CaB2C6 (Fmm2) / DFT-r2SCAN / density: 2.17 g/cm³ / energy above competing phases: 42 meV/atom / cohesive energy: 6.89 eV/atom
Hf₆RuBi₂ (#189) / DFT-r2SCAN / density: 13.50 g/cm³ / energy above competing phases: 21 meV/atom / cohesive energy: 5.81 eV/atom / states at Fermi level: 0.61 per eV per atom
V₅Al₂C₃ (#166) / DFT-r2SCAN / density: 5.08 g/cm³ / energy above competing phases: 3 meV/atom / cohesive energy: 5.94 eV/atom / states at Fermi level: 0.50 per eV per atom
Sb₂Se₂S (#166) / rev-vdW-DF2 / density: 5.50 g/cm³ / energy above competing phases: -2 meV/atom
Mn₃MoO₆ (#148) / r2SCAN+U / density: 5.03 g/cm³ / energy above competing phases: 63 meV/atom
Ag₂BeSnSe₄ (#121) / r2SCAN+rVV10 / density: 5.68 g/cm³ / energy above competing phases: 54 meV/atom / cohesive energy: 3.46 eV/atom
TlSn4S8 (C2/m) / r2SCAN+rVV10 / density: 4.28 g/cm³ / energy above competing phases: 41 meV/atom / cohesive energy: 3.62 eV/atom / states at Fermi level: 0.23 per eV per atom
Al₆Ge₅ (#167) / DFT-r2SCAN / density: 3.95 g/cm³ / energy above competing phases: 47 meV/atom / cohesive energy: 3.68 eV/atom
double perovskite Ba₂InTaO₆ / DFT-r2SCAN / density: 7.73 g/cm³ / energy above competing phases: -71 meV/atom / cohesive energy: 6.13 eV/atom
orpiment (As₂S₃) / r2SCAN+rVV10 / density: 3.46 g/cm³ / energy above competing phases: -27 meV/atom / cohesive energy: 3.24 eV/atom; vs measured: density = 3.48 g/cm³ (orpiment, calculated from X-ray cell); As2S3 (phase not stated): cohesive energy = 3.32 eV per atom (heats of formation)
Na₄Fe(P₃O₉)₂·2H₂O (#2) / r2SCAN+U / density: 2.46 g/cm³ / energy above competing phases: 25 meV/atom
double perovskite Sr₂MnTeO₆ (#14) / DFT-r2SCAN / density: 5.83 g/cm³ / energy above competing phases: 31 meV/atom / cohesive energy: 4.94 eV/atom
K₂AuP (#63) / DFT-r2SCAN / density: 4.55 g/cm³ / energy above competing phases: -60 meV/atom / cohesive energy: 2.73 eV/atom
MgCdSn₂As₄ (#82) / r2SCAN+rVV10 / density: 5.06 g/cm³ / energy above competing phases: 0 meV/atom / cohesive energy: 3.08 eV/atom
Au₄Cd₁₀As (#166) / DFT-r2SCAN / density: 9.51 g/cm³ / energy above competing phases: 15 meV/atom / cohesive energy: 1.99 eV/atom / states at Fermi level: 0.34 per eV per atom
Gd₃Sc₅O₁₂ (#230) / DFT-r2SCAN / density: 5.54 g/cm³ / energy above competing phases: 91 meV/atom / cohesive energy: 7.04 eV/atom